Relaxed structures from a DFT study of As on In's site at the P core of the 90° Shockley partial in InP (F-43m)

They can include metastable forms and reference structures, such as a clean host or a free molecule. Learned potentials proposed many of the starting structures, and made any amorphous part.

The defect in the dipole's cell (AsIn287P288, charge +2, net moment 2 μB), relaxed in r2SCAN:
576
Lattice="20.4103 -20.5032 0.021 22.9027 20.5032 -0.0398 0 0 16.707" pbc="T T T"
P 11.423 -10.675 0.012
In 21.092 -9.821 0.005
In 28.279 -9.804 0.001
P 21.139 -7.262 0.008
P 28.302 -7.252 0.01
In 8.953 -6.403 0.011
In 23.549 -6.397 0.009
In 30.7 -6.42 0.032
P 30.77 -3.85 0.007
P 37.679 -3.902 0.023
P 8.861 -3.839 0.011
P 23.696 -3.838 0.009
In 18.926 -2.986 0.005
In 26.104 -2.962 0.009
P 3.581 -0.446 0.021
P 19.32 -0.446 0.006
In 8.179 0.441 0.041
In 21.739 0.441 -0.009
P 22.057 2.987 -0.003
P 15.006 3.109 -0.005
In 17.384 3.913 0.004
In 24.478 3.862 -0.007
In 31.844 3.855 0.021
P 24.595 6.416 -0.005
P 31.879 6.409 0.001
P 17.441 6.453 0.013
In 12.666 7.282 -0.015
In 19.836 7.289 0.001
In 27.018 7.256 -0.004
P 12.652 9.818 -0.002
P 19.843 9.838 0.01
P 27.052 9.818 -0.009
In 15.044 10.662 0.048
In 22.24 10.693 -0.008
In 29.473 10.659 0.003
P 29.443 13.227 -0.02
P 22.187 13.251 -0.013
In 17.387 14.049 0.009
In 24.591 14.097 -0.024
In 19.637 17.493 -0.026
P 14.997 13.212 0.115
In 14.548 0.6 0.203
In 33.17 -3.098 0.296
P 34.009 -0.567 0.764
As 32.157 0.738 1.183
In 12.046 0.637 1.439
P 35.987 -0.568 1.8
P 12.746 -3.723 1.946
In 12.671 -6.315 2.036
In 25.374 0.444 2.015
In 40.867 0.45 2.028
P 11.437 3.068 2.011
In 35.583 3.669 2.02
In 6.756 3.906 2.031
In 13.801 3.975 2.049
P 35.493 6.273 2.046
In 9.068 7.311 2.04
In 23.231 17.508 2.044
P 22.87 20.059 2.027
P 17.637 -17.506 2.078
In 20.046 -16.646 2.084
P 19.921 -14.093 2.086
P 27.094 -14.057 2.076
In 15.023 -13.29 2.085
In 22.324 -13.233 2.086
P 15.031 -10.705 2.085
P 22.294 -10.678 2.089
P 29.454 -10.657 2.086
In 31.865 -9.867 2.099
In 10.215 -9.795 2.109
In 17.459 -9.835 2.092
In 24.693 -9.809 2.092
P 17.513 -7.265 2.099
P 24.736 -7.253 2.094
P 31.845 -7.33 2.107
P 10.235 -7.203 2.096
In 19.942 -6.409 2.097
In 27.136 -6.394 2.098
P 5.222 -3.837 2.097
P 20.092 -3.847 2.103
P 27.267 -3.828 2.09
In 36.477 -3.109 2.121
In 7.643 -2.965 2.131
In 22.52 -2.97 2.091
In 29.691 -3.033 2.132
In 15.278 -2.945 2.067
P 15.851 -0.445 2.147
P 22.927 -0.429 2.069
P 30.216 -0.428 2.074
In 4.764 0.434 2.111
In 18.241 0.431 2.129
P 32.991 2.782 2.114
P 4.403 2.978 2.068
P 18.494 2.984 2.094
P 25.698 2.989 2.067
In 28.155 3.814 2.062
In 20.894 3.855 2.092
P 21 6.41 2.091
P 28.241 6.38 2.078
P 13.847 6.499 2.089
In 30.681 7.204 2.134
In 16.255 7.286 2.101
In 23.403 7.276 2.086
P 16.247 9.828 2.123
P 23.435 9.835 2.083
P 30.708 9.791 2.09
In 18.641 10.675 2.098
In 25.846 10.685 2.079
P 18.587 13.226 2.099
P 25.811 13.248 2.068
In 20.975 14.087 2.077
In 28.227 14.1 2.07
P 20.845 16.644 2.059
In 34.211 -6.462 2.244
P 7.226 -0.414 2.22
P 34.114 -3.913 2.469
P 12.185 -0.404 3.855
P 13.859 -7.204 4.15
In 11.605 -2.912 4.095
P 26.487 -0.441 4.121
P 39.593 -0.437 4.054
In 1.143 0.434 4.143
In 28.907 0.42 4.138
In 37.123 0.438 4.065
P 14.909 2.987 4.127
P 36.85 2.972 4.134
P 7.919 3.126 4.147
In 39.296 3.84 4.119
In 10.306 3.978 4.103
P 10.266 6.506 4.127
In 34.293 7.184 4.149
P 24.443 16.642 4.137
In 19.638 17.522 4.134
P 21.238 -17.52 4.173
In 23.628 -16.649 4.175
P 16.278 -14.106 4.17
P 23.511 -14.101 4.176
In 18.699 -13.248 4.171
In 25.9 -13.237 4.174
P 11.418 -10.723 4.181
P 18.678 -10.689 4.175
P 25.859 -10.691 4.179
In 28.252 -9.85 4.177
In 13.827 -9.795 4.166
In 21.092 -9.83 4.176
P 21.141 -7.272 4.178
P 28.253 -7.313 4.187
In 30.665 -6.566 4.207
In 16.309 -6.381 4.184
In 23.547 -6.402 4.178
In 9.026 -6.289 4.185
P 30.657 -4.048 4.22
P 37.698 -3.889 4.203
P 16.426 -3.813 4.196
P 23.691 -3.846 4.173
P 9.055 -3.675 4.186
In 3.943 -3.009 4.176
In 18.896 -2.973 4.186
In 26.098 -2.98 4.172
P 3.554 -0.461 4.158
P 19.336 -0.437 4.244
In 14.643 0.428 4.205
In 21.773 0.435 4.186
P 29.324 2.94 4.191
P 22.078 2.985 4.172
In 17.311 3.842 4.172
In 24.499 3.853 4.16
P 31.897 6.208 4.193
P 17.404 6.398 4.187
P 24.61 6.414 4.166
In 12.665 7.317 4.175
In 19.804 7.255 4.178
In 27.031 7.265 4.163
P 12.644 9.85 4.182
P 19.827 9.81 4.181
P 27.077 9.835 4.16
In 15.051 10.646 4.214
In 22.223 10.675 4.171
In 29.502 10.7 4.166
P 22.176 13.233 4.164
P 29.506 13.286 4.15
In 17.393 14.059 4.191
In 24.577 14.084 4.153
In 8.267 0.619 4.317
In 31.838 3.569 4.328
P 15.02 13.185 4.265
In 32.879 -2.944 4.576
P 32.133 -0.516 5.156
In 10.963 0.633 5.8
P 30.126 -0.67 6.076
P 36.103 -0.512 6.158
In 25.364 0.446 6.237
In 40.834 0.432 6.151
P 4.4 2.986 6.242
P 11.43 3.09 6.196
In 13.848 3.887 6.237
P 13.835 6.434 6.248
P 35.559 6.39 6.241
In 9.069 7.303 6.226
P 30.709 9.783 6.243
In 25.845 10.672 6.246
P 25.806 13.235 6.238
In 20.972 14.092 6.249
In 28.221 14.083 6.232
P 20.838 16.651 6.225
In 23.225 17.515 6.221
P 22.867 20.068 6.184
P 17.607 -17.52 6.252
In 20.023 -16.661 6.258
P 19.904 -14.106 6.264
P 27.092 -14.059 6.272
In 15.07 -13.23 6.261
In 22.309 -13.25 6.267
P 15.053 -10.662 6.252
P 22.275 -10.695 6.269
P 29.452 -10.663 6.266
In 31.857 -9.859 6.298
In 10.216 -9.806 6.266
In 17.479 -9.82 6.262
In 24.673 -9.834 6.267
P 17.529 -7.259 6.259
P 24.698 -7.284 6.273
P 31.848 -7.326 6.313
P 10.232 -7.212 6.269
In 27.097 -6.457 6.279
In 19.953 -6.406 6.266
In 12.667 -6.326 6.258
P 5.212 -3.858 6.253
P 27.157 -3.911 6.282
P 20.102 -3.85 6.263
P 12.735 -3.73 6.26
In 29.544 -3.147 6.289
In 36.508 -3.051 6.287
In 7.629 -2.978 6.252
In 22.529 -2.978 6.263
In 15.243 -2.924 6.301
P 7.066 -0.457 6.293
P 22.942 -0.439 6.267
In 4.666 0.438 6.25
In 18.094 0.436 6.311
P 18.474 2.978 6.262
P 25.679 2.993 6.257
In 20.886 3.842 6.255
In 28.116 3.846 6.263
In 35.63 3.83 6.271
In 6.761 3.904 6.265
P 20.996 6.401 6.262
P 28.233 6.402 6.255
In 30.686 7.193 6.253
In 16.235 7.267 6.276
In 23.402 7.264 6.253
P 16.238 9.813 6.299
P 23.433 9.824 6.256
In 18.636 10.657 6.268
P 18.592 13.207 6.268
In 34.236 -6.503 6.375
P 15.616 -0.378 6.409
P 33.236 2.893 6.431
P 34.187 -3.97 6.483
In 33.772 0.375 6.842
P 10.538 -0.473 8.067
In 29.084 0.414 8.232
In 37.357 0.393 8.173
P 21.236 -17.525 8.344
In 13.841 -9.809 8.347
P 13.891 -7.233 8.328
P 16.476 -3.843 8.349
In 3.97 -2.997 8.348
In 11.281 -2.955 8.262
P 39.755 -0.456 8.277
P 26.6 -0.434 8.284
In 1.142 0.427 8.33
In 21.746 0.438 8.336
P 36.886 2.928 8.332
P 7.943 2.995 8.326
P 22.058 2.986 8.349
P 29.379 2.959 8.32
P 15.006 3.11 8.346
In 39.295 3.849 8.316
In 10.287 3.945 8.299
In 24.48 3.856 8.343
P 24.597 6.413 8.346
P 10.257 6.475 8.309
In 34.306 7.233 8.332
In 12.664 7.275 8.337
In 27.02 7.256 8.345
P 12.651 9.808 8.348
P 27.052 9.817 8.34
In 29.479 10.646 8.333
In 22.238 10.692 8.343
P 22.186 13.25 8.337
P 29.444 13.218 8.323
In 24.59 14.096 8.326
P 24.463 16.656 8.307
In 19.645 17.492 8.323
In 23.625 -16.655 8.353
P 16.283 -14.096 8.352
P 23.519 -14.1 8.353
In 18.701 -13.24 8.355
In 25.899 -13.202 8.351
P 11.419 -10.685 8.364
P 18.675 -10.68 8.356
P 25.877 -10.657 8.355
In 21.088 -9.824 8.357
In 28.277 -9.811 8.355
P 21.132 -7.265 8.361
P 28.303 -7.262 8.366
In 8.953 -6.405 8.359
In 16.333 -6.401 8.351
In 23.541 -6.401 8.362
In 30.706 -6.431 8.393
P 30.79 -3.874 8.388
P 37.702 -3.93 8.36
P 8.861 -3.84 8.361
P 23.677 -3.841 8.362
In 18.926 -2.986 8.356
In 26.082 -2.961 8.363
P 3.585 -0.447 8.373
P 19.324 -0.447 8.357
In 8.178 0.439 8.391
In 31.86 3.762 8.438
In 17.384 3.914 8.355
P 31.884 6.341 8.37
P 17.439 6.454 8.363
In 19.834 7.287 8.352
P 19.841 9.837 8.359
In 15.047 10.644 8.392
P 15.006 13.187 8.447
In 17.395 14.028 8.356
In 33.196 -3.086 8.647
In 14.552 0.601 8.554
P 33.953 -0.626 9.29
In 12.05 0.635 9.788
P 36.029 -0.637 10.115
P 12.748 -3.719 10.298
P 17.642 -17.51 10.427
In 20.048 -16.648 10.436
P 19.921 -14.096 10.438
P 27.091 -14.063 10.429
In 15.031 -13.272 10.441
In 22.322 -13.237 10.439
P 15.037 -10.691 10.44
P 22.288 -10.684 10.441
P 29.45 -10.667 10.441
In 17.464 -9.828 10.446
In 24.686 -9.819 10.445
P 24.719 -7.266 10.446
P 10.236 -7.194 10.446
In 27.118 -6.416 10.446
In 12.673 -6.31 10.387
P 27.222 -3.861 10.442
P 5.222 -3.838 10.447
In 22.511 -2.97 10.446
In 15.28 -2.942 10.42
P 30.03 -0.5 10.389
P 22.915 -0.429 10.425
In 25.357 0.446 10.36
In 40.882 0.447 10.373
P 4.403 2.975 10.421
P 18.493 2.985 10.447
P 25.697 2.991 10.421
P 11.437 3.064 10.363
In 35.543 3.71 10.412
In 28.156 3.82 10.425
In 6.757 3.9 10.385
In 20.893 3.855 10.444
In 13.801 3.972 10.401
P 35.511 6.308 10.408
P 20.999 6.411 10.444
P 28.238 6.388 10.429
P 13.846 6.496 10.443
In 9.065 7.303 10.393
In 23.403 7.275 10.435
P 23.434 9.835 10.434
P 30.706 9.811 10.433
In 25.845 10.686 10.427
P 25.81 13.25 10.419
In 20.977 14.084 10.43
In 28.227 14.098 10.413
P 20.851 16.641 10.409
In 23.237 17.505 10.397
P 22.883 20.056 10.377
In 31.862 -9.89 10.453
In 10.216 -9.784 10.455
P 31.848 -7.358 10.463
P 17.514 -7.26 10.453
In 19.941 -6.407 10.45
P 20.086 -3.846 10.458
In 36.523 -3.149 10.466
In 7.644 -2.966 10.482
In 29.621 -3.041 10.459
P 15.852 -0.442 10.501
In 4.767 0.432 10.466
In 18.244 0.432 10.481
In 30.672 7.23 10.456
In 16.255 7.282 10.454
P 16.247 9.822 10.477
In 18.642 10.667 10.452
P 18.591 13.217 10.452
In 34.23 -6.537 10.587
P 7.23 -0.414 10.574
P 33.031 2.875 10.576
P 34.173 -4.003 10.774
In 32.341 0.408 10.994
P 12.18 -0.403 12.206
In 37.139 0.428 12.319
In 11.606 -2.91 12.448
P 39.611 -0.438 12.395
In 28.822 0.43 12.419
P 21.241 -17.522 12.525
In 23.63 -16.651 12.529
P 16.287 -14.103 12.521
P 23.511 -14.103 12.53
In 18.705 -13.245 12.525
In 25.899 -13.24 12.528
P 11.424 -10.685 12.536
P 18.681 -10.686 12.528
P 25.856 -10.694 12.533
In 28.249 -9.858 12.531
In 13.837 -9.776 12.519
In 21.093 -9.829 12.53
P 21.139 -7.271 12.533
P 28.247 -7.322 12.537
P 13.863 -7.188 12.504
In 16.314 -6.372 12.539
In 23.544 -6.403 12.532
In 9.027 -6.283 12.537
P 30.636 -4.067 12.535
P 23.679 -3.847 12.53
P 9.055 -3.671 12.539
In 3.945 -3.012 12.53
In 18.897 -2.969 12.543
In 26.083 -2.981 12.524
P 3.557 -0.463 12.514
P 26.431 -0.435 12.496
In 1.145 0.432 12.498
In 21.77 0.438 12.544
P 14.907 2.987 12.481
P 22.075 2.987 12.526
P 29.351 2.951 12.537
P 36.871 2.97 12.473
P 7.921 3.124 12.502
In 17.31 3.842 12.527
In 39.305 3.841 12.466
In 24.494 3.856 12.51
In 10.307 3.977 12.456
P 17.404 6.399 12.544
P 24.609 6.417 12.518
P 10.265 6.503 12.482
In 34.31 7.232 12.496
In 12.665 7.311 12.532
In 19.804 7.255 12.533
In 27.028 7.273 12.512
P 12.646 9.843 12.54
P 19.826 9.81 12.539
P 27.076 9.843 12.512
In 22.224 10.674 12.525
In 29.495 10.719 12.509
P 22.176 13.233 12.52
P 29.504 13.301 12.5
In 17.403 14.042 12.549
In 24.578 14.083 12.507
P 24.444 16.641 12.493
In 19.653 17.522 12.486
In 30.66 -6.587 12.552
P 37.72 -3.908 12.563
P 16.428 -3.806 12.551
P 19.334 -0.434 12.601
In 14.638 0.429 12.558
In 31.845 3.782 12.642
P 31.877 6.358 12.569
In 15.057 10.628 12.576
P 15.031 13.164 12.632
In 8.271 0.618 12.672
In 32.925 -3.127 12.842
P 32.234 -0.64 13.463
In 10.967 0.634 14.157
P 30.173 -0.613 14.336
P 36.179 -0.5 14.456
In 40.83 0.432 14.499
P 22.865 20.067 14.54
P 17.618 -17.519 14.6
In 20.032 -16.659 14.611
P 19.909 -14.104 14.618
P 27.093 -14.058 14.626
In 15.086 -13.217 14.608
In 22.314 -13.245 14.621
P 15.059 -10.651 14.605
P 22.28 -10.69 14.623
P 29.454 -10.661 14.621
In 10.219 -9.786 14.624
In 17.486 -9.813 14.615
In 24.678 -9.826 14.62
P 17.532 -7.253 14.613
P 24.707 -7.274 14.625
P 10.234 -7.196 14.626
In 19.957 -6.403 14.621
In 27.108 -6.44 14.626
In 12.67 -6.316 14.613
P 5.214 -3.856 14.61
P 27.183 -3.888 14.626
P 20.104 -3.847 14.62
P 12.736 -3.722 14.616
In 29.571 -3.104 14.591
In 36.519 -3.051 14.626
In 7.632 -2.976 14.608
In 22.53 -2.976 14.624
P 7.069 -0.454 14.649
P 22.933 -0.435 14.632
In 4.667 0.438 14.606
In 25.347 0.461 14.612
P 4.401 2.986 14.597
P 18.473 2.979 14.617
P 25.675 3.004 14.611
P 11.43 3.092 14.551
In 20.885 3.844 14.61
In 6.762 3.904 14.62
In 13.849 3.887 14.593
In 28.115 3.85 14.595
In 35.656 3.864 14.587
P 13.837 6.434 14.606
P 20.997 6.403 14.618
P 28.225 6.411 14.608
P 35.571 6.417 14.585
In 9.07 7.304 14.58
In 16.237 7.267 14.635
In 23.403 7.266 14.607
In 30.648 7.277 14.621
P 23.434 9.826 14.61
P 30.697 9.845 14.606
In 18.637 10.658 14.629
In 25.846 10.674 14.602
P 18.592 13.21 14.636
P 25.807 13.237 14.594
In 20.974 14.093 14.605
In 28.222 14.085 14.589
P 20.837 16.652 14.585
In 23.226 17.515 14.579
In 31.859 -9.857 14.652
P 31.849 -7.32 14.665
In 34.242 -6.513 14.734
In 15.244 -2.919 14.656
In 18.09 0.438 14.666
P 33.238 2.977 14.727
P 16.24 9.814 14.668
P 34.195 -3.966 14.847
P 15.612 -0.374 14.763
In 33.895 0.504 15.023
P 10.538 -0.471 16.423
In 37.357 0.396 16.531
In 11.281 -2.952 16.619
P 39.75 -0.454 16.633
P 26.622 -0.434 16.637
In 29.106 0.416 16.611
P 36.9 2.93 16.647
P 21.236 -17.523 16.701
In 23.626 -16.652 16.707
P 16.286 -14.094 16.703
P 23.521 -14.097 16.707
In 18.705 -13.237 16.709
In 25.9 -13.198 16.705
P 18.678 -10.678 16.709
P 25.88 -10.651 16.709
In 13.846 -9.804 16.7
P 13.892 -7.229 16.682
In 16.335 -6.399 16.705
P 16.476 -3.841 16.703
In 3.97 -2.996 16.704
In 1.137 0.428 16.686
P 7.944 2.998 16.681
P 29.381 2.974 16.655
In 10.287 3.949 16.654
In 39.315 3.853 16.661
P 10.259 6.48 16.664
In 34.319 7.247 16.678
P 24.463 16.657 16.665
